DFT results

Within SCAN, ZrV2 in I41/amd (biaxially strained by -1.2% in the (001) plane) is found to have a density of electronic states g(E) within roughly 0.4 eV on either side of the Fermi level of 1.787 states/eV per atom. Within r2SCAN+rVV10, TiV3Al2C2 in P3m1 is found to have a density of electronic states g(E) within roughly 0.4 eV on either side of the Fermi level of 0.482 states/eV per atom. Within GGA-PBEsol, the Ni_Si defect in Ir4SiGe3 in R3 (1 of 4 replaced) is found to have a density of electronic states g(E) within roughly 0.4 eV on either side of the Fermi level of 0.418 states/eV per atom. Within GGA-PBEsol, the W_Ta defect in TaMoC2 in Imm2 (doped with 12.5% tungsten) is found to have a density of electronic states g(E) within roughly 0.4 eV on either side of the Fermi level of 0.477 states/eV per atom. Within LDA, a neutral Sc vacancy in L12 ScAl3 in Pm-3m (32-atom cell) is found to have a density of electronic states g(E) within roughly 0.4 eV on either side of the Fermi level of 0.335 states/eV per atom. O substituting for N (site 3 of 3) in Ti6CN5 in C2/m (20% O) was studied in GGA-PBEsol, where its density of electronic states g(E) within roughly 0.4 eV on either side of the Fermi level equals 0.396 states/eV per atom. Within GGA-PBE, the V_Sn⁰ defect in α-Sn (32-atom simulation cell) is found to have a density of electronic states g(E) within roughly 0.4 eV on either side of the Fermi level of 0.351 states/eV per atom. Hf3TaNb2C6 in P-3m1 was studied in GGA-PBEsol, where its density of electronic states g(E) within roughly 0.4 eV on either side of the Fermi level equals 0.298 states/eV per atom. Within GGA-PBE, the Hf_Ti defect in TiWAl4 in Amm2 (doped with 16.7% hafnium) is found to have a density of electronic states g(E) within roughly 0.4 eV on either side of the Fermi level of 0.568 states/eV per atom. A neutral Hf vacancy in HfIr3 in Pm-3m (32-atom cell) was studied in r²SCAN, where its density of electronic states g(E) within roughly 0.4 eV on either side of the Fermi level equals 0.831 states/eV per atom. Within LDA, Cr2MoWN4 in Fmm2 (remark: doubtful) is found to have a density of electronic states g(E) within roughly 0.4 eV on either side of the Fermi level of 0.613 states/eV per atom and a mixing energy relative to CrWN2 and CrMoN2 in the Pmm2 structure of -2.186 meV/atom. Cd substituting for In in InGaSbAs in R3m (1 in 7) was studied in r²SCAN (remark: doubtful), where its density of electronic states g(E) within roughly 0.4 eV on either side of the Fermi level equals 0.149 states/eV per atom. P substituting for S (next to 1 Mo and 2 Ta) in a sheet of TaMoS4 (12.5% P) was studied in GGA-PBE, where its density of electronic states g(E) within roughly 0.4 eV on either side of the Fermi level equals 0.556 states/eV per atom. Within r²SCAN, Ta substituting for Nb in Nb2MoSi6 in C222 (25% Ta) is found to have a density of electronic states g(E) within roughly 0.4 eV on either side of the Fermi level of 0.281 states/eV per atom. The Ta_Sc defect in Sc in Fm-3m (1 of 27 replaced) was studied in vdW-DF, where its density of electronic states g(E) within roughly 0.4 eV on either side of the Fermi level equals 1.779 states/eV per atom. InGa2BP4 in P3m1 was studied in GGA-PBEsol, where its density of electronic states g(E) within roughly 0.4 eV on either side of the Fermi level equals 0.064 states/eV per atom. A neutral Si vacancy (site 1 of 2) in CaZrCo4Si4 in C2/m (30-atom cell) was studied in r²SCAN, where its density of electronic states g(E) within roughly 0.4 eV on either side of the Fermi level equals 0.564 states/eV per atom. The Si_W⁰ defect in TaWSi4 in C2/m (36-atom simulation cell) was studied in GGA-PBEsol, where its density of electronic states g(E) within roughly 0.4 eV on either side of the Fermi level equals 0.234 states/eV per atom. CaScPt4 in F-43m was studied in GGA-PBE, where its density of electronic states g(E) within roughly 0.4 eV on either side of the Fermi level equals 0.677 states/eV per atom. Within r2SCAN+D3(BJ), ZrTiS3Se in P3m1 (remark: doubtful: the average over energy may be far from the value at the Fermi level itself, and can even change the other way) is found to have a density of electronic states g(E) within roughly 0.4 eV on either side of the Fermi level of 0.196 states/eV per atom. Cu4SbAs in P4mm was studied in optB88-vdW, where its density of electronic states g(E) within roughly 0.4 eV on either side of the Fermi level equals 0.312 states/eV per atom. Within r²SCAN, a neutral Al vacancy (site 4 of 4) in NiCu2Al3 in P2/m (24-atom cell) is found to have a density of electronic states g(E) within roughly 0.4 eV on either side of the Fermi level of 0.256 states/eV per atom. A neutral O interstitial in Sn3Si4 in Cm (42-atom cell) was studied in GGA-PBEsol, where its density of electronic states g(E) within roughly 0.4 eV on either side of the Fermi level equals 0.169 states/eV per atom. Within r²SCAN, the O_i⁰ defect in V2H in I41/amd (24-atom simulation cell) is found to have a density of electronic states g(E) within roughly 0.4 eV on either side of the Fermi level of 0.539 states/eV per atom.